r2SCAN on r2SCAN+rVV10 geometries gives a surface Mo atom (bonded to O, H and 10 Mo; 1.1 Å below the adsorbate-free surface's top heavy atom) beside intact adsorbed B2H6 on Mo(110), with half a layer of O in threefold hollows (2×1) (coverage 0.89 per nm²) (remark: at best metastable, as a reacted form is lower) a Bader charge on Mo in the ground state of 0.41 e and a Bader charge on Mo in the core-hole state, including the charge of the hole of -0.02 e.